Computed values

Task: estimate the PBE0-D3(BJ)//ωB97X-D3(BJ) result for the SeO⁺ + OH⁻ channel in the electron-impact ion-pair dissociation of gas-phase SeO(OH) (remark: not checked against measurements).
Answer: 0 K thermochemical threshold energy 11.11 eV

Task: estimate the r2SCAN result for an added fluorine atom in amorphous TaN (average over simulation cells, zero-point energy not included) (remark: not checked against measurements; an unconverged hop may be higher; leaves out a cell with no converged saddle; for H in metallic glasses such barriers are mostly above the measured ones; a learned potential made the glass).
Answer: per-atom activation energy of the permeation coefficient with F2 gas as the reference state -1.04 eV and Ea for diffusion 2.90 eV

Task: estimate the scalar-relativistic LDA result for the isolated neutral F–Y diatomic system (lowest electronic state obtained, classical binary collision, repulsive part of the potential only, energy in the centre-of-mass frame) (remark: not checked against measurements).
Answer: momentum-transport cross section for collisions at 100 eV 2.70 Å², momentum-transport cross section for collisions at 300 eV 1.66 Å², momentum-transport cross section for collisions at 1000 eV 0.830 Å² and momentum-transport cross section for collisions at 3000 eV 0.373 Å²

Task: estimate the HSE06 result for Ga-doped monoclinic Hf0.5Zr0.5O2 (P21/c) with Ga on 6.25% of cation sites and charge-compensating vacancies on 1.56% of O sites (cell and ions relaxed to zero stress, single Hf15Zr15Ga2O63 SQS cell) (remark: not checked against measurements).
Answer: ε∞ (mean) 4.33

Q: What does r2SCAN give for the complex formed by a F substitutional on O and a F substitutional on O (F_O–F_O) in rutile titanium dioxide (P42/mnm) (q = +2) (remark: such values missed their lab check, which had only other elements)?
A: The mean initial-state Ti 2p binding energy shift of 2 atoms at 2.4 Å from the defect centre, relative to the pristine crystal is -0.08 eV and the mean initial-state Ti 2p binding energy shift of 4 atoms at 2.9 Å from the defect centre, relative to the pristine crystal is -0.03 eV.

Q: What does scalar-relativistic r²SCAN give for the isolated neutral Ca–Bi diatomic system (lowest-energy electronic solution found)?
A: The energy of the HOMO with the atoms 1.3 Å apart is -2.66 eV, the energy of the HOMO with the atoms 1.4 Å apart is -3.63 eV, the energy of the HOMO with the atoms 1.5 Å apart is -3.61 eV, the energy of the HOMO with the atoms 1.6 Å apart is -3.61 eV, the energy of the HOMO with the atoms 1.8 Å apart is -3.70 eV and the energy of the HOMO with the atoms 2 Å apart is -3.97 eV.

Task: estimate the r2SCAN result for an O atom (of a hydroxyl; neighbours In at 2.12 Å (which has 6 O), In at 2.12 Å (6 O); H at 0.963 Å; 0.96 Å from the defect) at an O vacancy holding two H (charge +2; as one H on metal and a hydroxyl; the missing O was bonded to 2 Ga and 1 Zn; nearest metals Ga at 1.8 Å, Ga at 1.9 Å, Zn at 2.5 Å, Zn at 3.9 Å and Ga at 3.9 Å) in amorphous InGaZnO4 (remark: such values missed their lab check; a learned potential made the glass; the sign means little, as η is near 1).
Answer: oxygen-17 quadrupolar coupling C_Q -7.47 MHz and electric-field-gradient (EFG) asymmetry η 0.89

Q: What does PBE0-D3(BJ)//ωB97X-D3(BJ) give for H atom loss from gaseous CHBr2 to form CBr2 (remark: not checked against measurements)?
A: The bond cleavage energy at 0 K is 3.82 eV.

Task: estimate the DD-RSH-CAM result for an Ir substitutional on Ge (Ir_Ge) in GeSi3 (P-4m2) (ordered phase of the alloy) (remark: this method missed its lab check on levels).
Answer: ZPL position for electron capture by a center of charge +1 0.45 eV, reorganization energy for electron capture by the q = +1 defect 0.12 eV, avg. phonon energy (e⁻ capture at q = +1) 31 meV, S (Huang–Rhys, lower bound) for e⁻ capture at q = +1 3.8, classical electron capture barrier ΔEb (initial charge +1) 0.23 eV and peak photon energy emitted if electron capture by the +1 charge state is radiative 0.33 eV

Task: estimate the HSE06 result for O interstitial in amorphous In-Ga-Zn-O (In:Ga:Zn = 3:1:1) (site giving a peroxo group in the 0 state, bound through one O to two In at 2.19 and 2.25 Å and through the other to Zn at 2.05 Å and In at 2.23 Å) (remark: a learned potential made the glass; not checked against measurements, and a related check on crystals missed; a single hole may be bound too weakly; one site in one model).
Answer: (-/0) level's depth below the conduction band minimum 0.21 eV and (-/0) level relative to the valence band maximum 1.98 eV

Task: estimate the PBE0-D3(BJ)/SMD//B3LYP-D4 result for the aqueous-phase reaction between CH3C(O)OOH and GeH2(OH)(GeH3) forming CH3COOH and GeH2(OH)(OGeH3) (in pure water, 1 M undissociated molecules, continuum solvation only) (remark: checked against only a few measurements).
Answer: Gibbs free energy change for the reaction at 25 °C -355.2 kJ/mol

Q: What does PBE0-D3(BJ)//ωB97X-D3(BJ) give for the gas-phase dissociative ionization e⁻ + Te(SMe)2 → Te(SMe) + SMe⁺ + 2 e⁻ (remark: not checked against measurements)?
A: The 0 K thermochemical threshold energy is 11.24 eV.

Task: estimate the harmonic transition-state theory on r²SCAN+rVV10//rev-vdW-DF2 result for the reaction Ni(cyclo[CCHCHCHCH])* → Ni* + cyclo[CCHCHCHCH]* on Ni/Si-terminated NiSi(111) (remark: the same calculation in rev-vdW-DF2 missed its lab check on barriers; the saddle is mainly another motion than the bond's breaking).
Answer: log10 of the forward rate constant in s⁻¹ at 200 °C 1.6, log10 of the forward rate constant in s⁻¹ at 300 °C 3.6, log10 of the forward rate constant in s⁻¹ at 400 °C 5.0 and log₁₀(k_−1/s⁻¹), reverse step, per site with θ = 1 for each reacting adsorbate, T = 300 °C 5.4

Task: estimate the HSE06 on r²SCAN geometries result for an H atom (neighbours Ga at 1.66 Å (which has 3 O), Zn at 1.72 Å (3 O); nearest O at 2.72 and 2.77 Å) at an O vacancy holding one H (charge +1; as H on metal; the missing O was bonded to 1 In, 1 Ga and 1 Zn; nearest metals Ga at 1.6 Å, Zn at 2.0 Å, In at 2.4 Å, Zn at 3.5 Å and Zn at 3.7 Å) in amorphous InGaZnO_x (In/Ga/Zn molar ratio 2/1/2) (remark: such values missed their lab check, which had only other elements; a learned potential made the glass).
Answer: ²H quadrupole coupling C_Q (eQV_zz/h) 0.070 MHz and electric-field-gradient (EFG) asymmetry η 0.32

Q: What does PBEsol give for the (132) twin boundary in C54 TiSi2 (with a the shortest axis and c the longest) (remark: not checked against measurements)?
A: The grain boundary formation energy is 1.070 J/m².

Task: estimate the scalar-relativistic PBE0 result for the isolated neutral Br–Y diatomic system (head-on approach along the lowest potential curve found, at the stated c.m. energy) (remark: not checked against measurements).
Answer: r_min at 1000 eV 0.625 Å and r_min at 3000 eV 0.4455 Å

Task: estimate the ωB97M-V//r²SCAN+rVV10 result for TiCl4 on AlN(10-10) where each outermost Al holds one OH and each outermost N holds one H (not dissociated, surface concentration 1.08E14 cm-2) (remark: not checked against measurements; the surface is metastable, as it has a lower form).
Answer: adsorption energy E_ads (negative = exothermic) -1.79 eV

Task: estimate the optB88-vdW//r²SCAN+rVV10 result for the reaction Si-H* + GeH4 → Si-GeH3* + H2 on H-terminated Si(110) (one H per top-layer Si atom) (slab cell with a surface area of 1.25 nm²) (remark: r2SCAN+rVV10 missed its lab check on barriers).
Answer: transition-state energy relative to the adsorbed state 2.26 eV and saddle-point energy relative to the isolated reactants 2.04 eV

Task: estimate the HSE06 result for the complex formed by an As substitutional on Si and a Ge substitutional on Si (As_Si–Ge_Si) in alpha-quartz silica (P3221) (charge 0, spin 1/2, about C1 symmetry, nucleus: O with 1 Si at 1.62 Å and 1 As at 1.74 Å, 1.74 Å from the atom with the most spin) (remark: this charge is never the stable one).
Answer: Np↑ − Np↓ in the atom's PAW sphere 0.017 electrons

Task: estimate the r²SCAN+rVV10 result for a shorted metal-ferroelectric-metal structure of Pca2_1 ZrO2(001) with Zr(0001) as top and bottom electrodes (8 cation monolayers, misfit taken up by straining the hcp Zr, atomically abrupt interfaces, no domain walls, polarization referred to the cubic fluorite structure) (remark: not checked against measurements; the electrode is strained by up to 6.2%; an electrode reconstructed).
Answer: through-thickness electric field in the film (positive along P, negative against it) 1.0 MV/cm

Q: What does scalar-relativistic r²SCAN give for the isolated neutral Sc–Ti diatomic system (lowest-lying state found, unrestricted orbitals) (remark: spin-contaminated, so the true ground state's may differ)?
A: The twice the total spin projection (2S_z) at 2 Å is 5.

Task: estimate the rev-vdW-DF2 result for an antiparallel bilayer of BN in Ab Cb stacking (sites lettered from the bottom, anions in capitals) (remark: not checked against measurements; sensitive to the choice of valence shells).
Answer: energy relative to Ab Ba stacking 3.86 meV per unit cell and vertical distance between the nearest atomic planes of adjacent layers 3.319 Å

Q: What does r²SCAN+rVV10 give for wurtzite GaN doped with 20.8% Sc on the cation sites (cell and ions relaxed to zero stress, one Ga38Sc10N48 SQS cell, single ferroelectric domain) (remark: this method missed its lab check)?
A: The piezoelectric coefficient d33 is 6.9 pm/V, the piezoelectric coefficient d31 is -2.9 pm/V, the piezoelectric coefficient d15 is -3.6 pm/V and the piezoelectric strain coefficient d33,f of a laterally clamped film, along c is 4.51 pm/V.

Task: estimate the LAK ΔSCF on r²SCAN geometries result for a Ga atom (neighbours O at 1.77, 1.80 and 1.81 Å; nearest metal Zn at 2.93 Å; 2.48 Å from the defect) at an O vacancy (charge +2; the missing O was bonded to 1 Ga and 3 Zn; nearest metals Ga at 2.5 Å, Zn at 2.6 Å, Zn at 2.7 Å, Zn at 2.8 Å and Ga at 3.6 Å) in a-GaZnO (Ga:Zn = 1:1) (remark: not checked against measurements; a learned potential made the glass; includes a lasting rearrangement of the glass; without the cell's charged background, about 0.2 eV higher per unit of positive charge).
Answer: ΔEB(Ga 2p) with respect to the pristine-film Ga average 0.95 eV